{"compound": "reaction Ir(cod)(Cp)* + O* → Ir(cyclo[CCHCHCHCH])(cod)* + OH* on Ir(211)", "system": "cod: 1,5-cyclooctadiene", "method": "rev-vdW-DF2", "remark": "this method missed its lab check", "activation energy relative to the separately adsorbed reactants [eV]": 1.32}
{"compound": "the reaction Co(iPr-amd)2* + O* → Co(CH3CH(CH2)NC(CH3)NCH(CH3)CH3)(iPr-amd)* + OH* on Co(0001)", "system": "iPr-amd: N,N'-diisopropylacetamidinate", "method": "RPBE//rev-vdW-DF2", "remark": "the barrier may be far too high, as the path may not begin at the reactant's lowest pose", "activation energy relative to the separately adsorbed reactants [eV]": 2.66}
{"compound": "reaction Al(CH3CH(CH2)CH3)* + H* → Al* + CH3CH(CH3)CH3* on Al-terminated Al3Ta(110)", "method": "optB88-vdW//rev-vdW-DF2", "remark": "the same calculation in rev-vdW-DF2 missed its lab check; a lower minimum lies just before the saddle", "activation energy relative to the separately adsorbed reactants [eV]": 1.34}
{"compound": "CH3CH + O → CH3C + OH reaction with all species adsorbed on W(110)", "method": "optB88-vdW//rev-vdW-DF2", "remark": "the same calculation in rev-vdW-DF2 missed its lab check", "activation energy relative to the separately adsorbed reactants [eV]": 1.22}
{"compound": "the reaction Al(C2H5)3Cl* + Ti(CH3)Cl2* → Al(C2H5)2Cl* + Ti(C2H5)(CH3)Cl2* on Al-terminated γ-TiAl(110)", "method": "r2SCAN+rVV10//rev-vdW-DF2", "remark": "the same calculation in rev-vdW-DF2 missed its lab check; the energy of spin polarization is rev-vdW-DF2's; the slab's lower magnetic state isn't used", "activation energy relative to the separately adsorbed reactants [eV]": 0.23}
{"compound": "surface reaction N(CH3)2(ads) + H2O(ads) → HN(CH3)2(ads) + OH(ads) on Mo(110)", "method": "optB88-vdW//rev-vdW-DF2", "remark": "the same calculation in rev-vdW-DF2 missed its lab check", "activation energy relative to the separately adsorbed reactants [eV]": 0.41}
{"compound": "adsorbed NH3 + adsorbed Cl → adsorbed NH2 + adsorbed HCl on Al-terminated RuAl(100)", "method": "rev-vdW-DF2", "remark": "this method missed its lab check; a lower minimum lies just before the saddle", "activation energy relative to the separately adsorbed reactants [eV]": 1.65}
{"compound": "the reaction Ru(dmbd)(CO)3* + O* → Ru(CO)3* + CH3C(CH2)C(CH3)CH2O* on Ru(10-15)", "system": "dmbd: 2,3-dimethylbutadiene", "method": "optB88-vdW//rev-vdW-DF2", "remark": "the same calculation in rev-vdW-DF2 missed its lab check; only an estimate, as no saddle converged", "activation energy relative to the separately adsorbed reactants [eV]": 2.38}
{"compound": "reaction of an adsorbed hydrogen atom with Ti(CH3)Cl3* to produce surface-bound TiCl3 and CH4 species on the Si-terminated C49-TiSi2(021) facet (unit cell with a < c < b)", "method": "r2SCAN+rVV10//rev-vdW-DF2", "remark": "the same calculation in rev-vdW-DF2 missed its lab check; a lower minimum lies just before the saddle; DFT didn't follow the whole path", "activation energy relative to the separately adsorbed reactants [eV]": 0.30}
{"compound": "reaction Ti(CH3CH(CH3)O)N* + H* → TiN* + CH3CH(CH3)OH* on N/Ti-terminated TiN(100)", "method": "r2SCAN+rVV10//rev-vdW-DF2", "remark": "the same calculation in rev-vdW-DF2 missed its lab check; the saddle is only one stage's, and another may be higher; DFT didn't follow the whole path", "activation energy relative to the separately adsorbed reactants [eV]": 2.24}
{"compound": "reaction Al(CH3)3I* + TiI3* → Al(CH3)2I* + Ti(CH3)I3* on the Al-terminated Al3Ti(110) surface", "method": "rev-vdW-DF2", "remark": "this method missed its lab check; only an estimate, as no saddle converged", "activation energy relative to the separately adsorbed reactants [eV]": 0.49}
{"compound": "Rh(CH2CHCHCH2) + O → Rh(CH2CHCCH2) + OH reaction with all species adsorbed on Rh(111)", "method": "rev-vdW-DF2", "remark": "this method missed its lab check", "activation energy relative to the separately adsorbed reactants [eV]": 1.35}
{"compound": "*Al(N(CH3)2)2 + *ScCl3 → *Al(N(CH3)2)2Cl + *ScCl2 step over the Al–Sc-terminated Al3Sc (111) facet", "method": "RPBE//rev-vdW-DF2", "activation energy relative to the separately adsorbed reactants [eV]": 1.11}
{"compound": "the reaction MoCl4* + SiH3* → MoCl3* + SiH3Cl* on Si-terminated hexagonal MoSi2(10-11)", "method": "r2SCAN+rVV10//rev-vdW-DF2", "remark": "the same calculation in rev-vdW-DF2 missed its lab check; the surface itself rearranges; a much lower path may exist; further bonds break past the saddle", "activation energy relative to the separately adsorbed reactants [eV]": 1.91}
{"compound": "the reaction Co(tmeda)Cl2* + Al(CH3)3* → Co(tmeda)Cl* + Al(CH3)3Cl* on Al/Co-terminated CoAl(110)", "system": "tmeda: tetramethylethylenediamine", "method": "rev-vdW-DF2", "remark": "this method missed its lab check; the program warned about an electronic state; only an estimate, as no saddle converged; further bonds break past the saddle", "activation energy relative to the separately adsorbed reactants [eV]": 1.65}
{"compound": "adsorbed TaH2 + adsorbed H → adsorbed TaH + adsorbed H2 on Si-terminated TaSi2(10-12)", "method": "r2SCAN+rVV10//rev-vdW-DF2", "remark": "the same calculation in rev-vdW-DF2 missed its lab check; the surface itself rearranges", "activation energy relative to the separately adsorbed reactants [eV]": 1.26}
{"compound": "reaction Ir(acac)(CO)2* + H* → Ir(CO)2* + Hacac* on Al/Ir-terminated IrAl(110)", "system": "Hacac: acetylacetone (enol), acac: acetylacetonate", "method": "rev-vdW-DF2", "remark": "this method missed its lab check; the saddle is only one stage's, and another may be higher; DFT didn't follow the whole path", "activation energy relative to the separately adsorbed reactants [eV]": 1.39}
{"compound": "IrCl(CO)3* + SiH3* → Ir(CO)3* + SiH3Cl* on the Si-terminated IrSi(011) surface (b < a < c)", "method": "rev-vdW-DF2", "remark": "this method missed its lab check; only an estimate, as no saddle converged; further bonds break past the saddle", "activation energy relative to the separately adsorbed reactants [eV]": 0.94}
{"compound": "reaction of adsorbed WOF4 with adsorbed Si to form adsorbed WOF3 and adsorbed SiF on the Si-terminated (112) surface of WSi2 in the tetragonal structure", "method": "RPBE//rev-vdW-DF2", "activation energy relative to the separately adsorbed reactants [eV]": 0.57}
{"compound": "reaction TaNBr* + H* → TaN* + HBr* on N-terminated ε-TaN(10-11)", "method": "RPBE//rev-vdW-DF2", "remark": "probably too high; only an estimate, as no saddle converged", "activation energy relative to the separately adsorbed reactants [eV]": 3.51}
{"compound": "Langmuir–Hinshelwood reaction Pt(CH3)2(CO)2* + H* → Pt(CH3)(CO)2* + CH4* on the Si termination of PtSi(011) (axis convention b < a < c)", "method": "rev-vdW-DF2", "remark": "this method missed its lab check", "activation energy relative to the separately adsorbed reactants [eV]": 1.11}
{"compound": "surface reaction Rh(CH3)Cl2(ads) + H(ads) → RhCl2(ads) + CH4(ads) on Al/Rh-terminated RhAl(110)", "method": "optB88-vdW//rev-vdW-DF2", "remark": "the same calculation in rev-vdW-DF2 missed its lab check", "activation energy relative to the separately adsorbed reactants [eV]": 0.73}
{"compound": "surface reaction H2O_ads + I_ads → HI_ads + OH_ads on Ru/Si-terminated CsCl-structure RuSi(110)", "method": "r2SCAN+rVV10//rev-vdW-DF2", "remark": "the same calculation in rev-vdW-DF2 missed its lab check", "activation energy relative to the separately adsorbed reactants [eV]": 1.28}
{"compound": "reaction MoH* + H* → Mo* + H2* on Mo/N-terminated β-Mo2N(001)", "method": "r2SCAN+rVV10//rev-vdW-DF2", "remark": "the same calculation in rev-vdW-DF2 missed its lab check; only an estimate, as no saddle converged", "activation energy relative to the separately adsorbed reactants [eV]": 0.92}
{"compound": "reaction H2* + F* → HF* + H* on Si-terminated Mo3Si(110)", "method": "optB88-vdW//rev-vdW-DF2", "remark": "the same calculation in rev-vdW-DF2 missed its lab check; the top lies below the separated reactants or products", "activation energy relative to the separately adsorbed reactants [eV]": 1.19}
{"compound": "reaction SiF* + H* → HF* + Si* on Ni/Si-terminated NiSi(010) (axes b < a < c)", "method": "RPBE//rev-vdW-DF2", "activation energy relative to the separately adsorbed reactants [eV]": 2.25}